Computed values

With r²SCAN, we obtain for Ag3Au8Al2 (space group P2/m) a N(EF) of 0.30 per eV per atom.
With r²SCAN, we obtain for LaYAu2Ge2 (space group P3m1) a N(EF) of 0.16 per eV per atom.
With r²SCAN, we obtain for Sc5Ni4Rh (space group P4/mmm) a N(EF) of 0.57 per eV per atom.
Calculations on FeCo3Si4 (space group R3) with r²SCAN yield a N(EF) of 0.23 per eV per atom.
Calculations on AgMg5S6 (space group C2/m) with r²SCAN yield a N(EF) of 0.36 per eV per atom.
With r²SCAN, we obtain for Ag6Zn7 (space group R-3m) a N(EF) of 0.22 per eV per atom.
With r²SCAN, we obtain for Ce5Si3 (space group P6_3/mcm) a N(EF) of 1.13 per eV per atom.
Calculations on Ba2RhIn2 (space group C2/m) with r²SCAN yield a N(EF) of 0.63 per eV per atom.
Calculations on MnNiRh2 (space group I-4m2) with r²SCAN yield a N(EF) of 0.96 per eV per atom.
With r²SCAN, we obtain for SrCu2AlS4 (space group I-42m) a N(EF) of 0.34 per eV per atom.
Calculations on Sc2Hf2Ag (space group I4/mmm) with r²SCAN yield a N(EF) of 0.96 per eV per atom.
With r²SCAN, we obtain for Ba2HfVS6 (space group Fm-3m) a N(EF) of 0.62 per eV per atom.
With r²SCAN, we obtain for HfAgAu (space group I4mm) a N(EF) of 0.29 per eV per atom.
Calculations on Ta2RhPt (space group Cmmm) with r²SCAN yield a N(EF) of 0.64 per eV per atom.
Calculations on La3RuAl3Ge2 (space group P-62m) with r²SCAN yield a N(EF) of 0.45 per eV per atom.
Calculations on Ca5YGa6 (space group Immm) with r²SCAN yield a N(EF) of 0.45 per eV per atom.
Calculations on La2Zn15Al2 (space group R-3m) with r²SCAN yield a N(EF) of 0.20 per eV per atom.
Calculations on Pd2CuZn (space group P4/mmm) with r²SCAN yield a N(EF) of 0.17 per eV per atom.
Calculations on Fe2Pd5Au5 (space group C2/m) with r²SCAN yield a N(EF) of 0.52 per eV per atom.
Calculations on Sc6As2Te3Se (space group C2/m) with r²SCAN yield a N(EF) of 0.48 per eV per atom.
With r²SCAN, we obtain for Ba2PtAu6Bi (space group C2/m) a N(EF) of 0.33 per eV per atom.
With r2SCAN+rVV10, we obtain for La4AsS3 (space group Pm-3m) a N(EF) of 0.46 per eV per atom.
Calculations on ErRhSn (space group P-62m) with r²SCAN yield a N(EF) of 0.53 per eV per atom.
Calculations on ZrPd5Au6 (space group Immm) with r²SCAN yield a N(EF) of 0.40 per eV per atom.
Calculations on Sc7Mg2 (space group P-31m) with r²SCAN yield a N(EF) of 0.89 per eV per atom.
With r²SCAN, we obtain for Mg6CuIn2 (space group P-62m) a N(EF) of 0.38 per eV per atom.
Calculations on Hg2GeSe (space group Pmn2_1) with r2SCAN+rVV10 yield a N(EF) of 0.15 per eV per atom.
Calculations on LaPt3Al2 (space group Cmcm) with r²SCAN yield a N(EF) of 0.51 per eV per atom.
With r²SCAN, we obtain for BaPt3In2 (space group P6/mmm) a N(EF) of 0.28 per eV per atom.
Calculations on Sr2PtAgIn4 (space group Amm2) with r²SCAN yield a N(EF) of 0.38 per eV per atom.
With r²SCAN, we obtain for TaCoAl5 (space group P4/mmm) a N(EF) of 0.43 per eV per atom.
Calculations on Co4Si (space group I4/m) with r²SCAN yield a N(EF) of 0.68 per eV per atom.